Calculated properties

When LiTi2S4 in C2/m is calculated with r2SCAN+rVV10, the spin polarisation of the current, negative for the minority spin is 0.00 %, the root-mean-square Fermi velocity is 3.80 10⁵ m/s, the lowest plasma frequency of any direction is 1.16 eV, the resistivity times mean free path is 21.3 10⁻¹⁶ Ω m², the resistivity times mean free path, along the best axis is 13.8 10⁻¹⁶ Ω m² and the resistivity times mean free path, along the worst axis is 134.4 10⁻¹⁶ Ω m².
We ran r2SCAN meta-GGA on Gd2Fe12P7 in Pm and found that its shear modulus is 75 GPa and its Young's modulus is 187 GPa.
We ran r2SCAN meta-GGA on Ca2TeSe in R3m and found that its electronic permittivity by r2SCAN is 3.86.
When Ba2ZnO3 in C2/c is calculated with Boltzmann equation in r2SCAN, the share of the lattice thermal conductivity that is tunnelling between modes at 300 K by the Boltzmann equation in r2SCAN is 20.53 %, the ratio of the best direction's lattice thermal conductivity to the worst's at 300 K by the Boltzmann equation in r2SCAN is 1.22, the lattice thermal conductivity in r2SCAN at 300 K in the worst direction is 1.79 W/(m K), the mean width of the phonons, as a share of their frequency, at 300 K by the Boltzmann equation in r2SCAN is 4.07 % and the mean lattice thermal conductivity at 300 K by the Boltzmann equation in r2SCAN is 1.94 W/(m K).
We ran a photodiode's simulation (drift-diffusion, with HSE06's gap and AMSET on r2SCAN's bands) on AgAlO2 in P63/mmc and found that its photodiode bandwidth is 3.88 GHz, its bandwidth-efficiency product is 3.88 GHz, its saturation current density is 193.2 A/cm² and its quantum efficiency at 193 nm is 100 %.
When MgHg2S3 in Imm2 is calculated with r2SCAN+rVV10, the volume is 24.5 Å³/atom.
When Ca2Co3O8 in P-1 is calculated with r2SCAN+U, the volume is 11.1 Å³/atom.
We ran HSE06 hybrid DFT on bismuth sulphate in C2/c and found that its net moment is 0.00 μB/atom.